First-principles data

B20 Er3 Ho3 Ta4 (Cmmm), (011)-oriented surface; r2SCAN+rVV10; γ_surf: 2.73 J m⁻²
Ba4 Ga8 Ge15 (I-42m), (321)-oriented surface; DFT (r2SCAN) (remark: perhaps lowered by a distortion); γ_surf: 0.98 J m⁻²
Mg3TeSe2 (P-3m1), (12-32) surface; DFT (r2SCAN); γ_surf: 0.46 J m⁻²
P4 Si1 Sr4 (P-43n), (100)-oriented surface; r2SCAN+rVV10 (remark: may be polar); γ_surf: 0.76 J m⁻²
Be4 Cu6 Th1 Y1 (P6/mmm), (0001)-oriented surface; DFT (r2SCAN); γ_surf: 1.66 J m⁻²
Cu1 Mg2 Ni3 (R-3m), (0001)-oriented surface, no spin; DFT (r2SCAN); γ_surf: 1.68 J m⁻²
Hf5 N10 Y4 (Cm), (10-2)-oriented surface; DFT (r2SCAN); γ_surf: 1.43 J m⁻²
Ba4AgHgGeSb (P4/mmm), (201) surface; DFT (r2SCAN); γ_surf: 0.49 J m⁻²
LaCo2Al9 (P6/mmm), (20-21) surface, no spin; DFT-PBEsol; γ_surf: 1.34 J m⁻²
Ba2 Hf1 O6 Sn1 (Fm-3m), (100)-oriented surface; DFT (r2SCAN); γ_surf: 1.23 J m⁻²
CaAl2S4 (Fddd), (010) surface; DFT (r2SCAN); γ_surf: 0.46 J m⁻²
As4 Ga5 (I-4m2), (100)-oriented surface; r2SCAN+rVV10; γ_surf: 0.81 J m⁻²
Ga5 Ir1 Re1 Si1 (C2/m), (001)-oriented surface; DFT (r2SCAN); γ_surf: 1.06 J m⁻²
Cl1 K2 Nb1 O3 (I4mm), (107)-oriented surface; DFT (r2SCAN); γ_surf: 0.53 J m⁻²
Cs1 N3 O3 Pa2 Th1 (C2/m), (001)-oriented surface; r2SCAN+rVV10; γ_surf: 0.38 J m⁻²
Be1 Cu2 Se1 Si1 Te3 (P1), (100)-oriented surface; DFT (r2SCAN); γ_surf: 0.41 J m⁻²